At the PBEsol level, cubic Al5Sr (space group F-43m) shows a ħω_p (directional average) of 6.482 eV and a bulk resistivity × MFP, directional mean of 8.730 10⁻¹⁶ Ω m².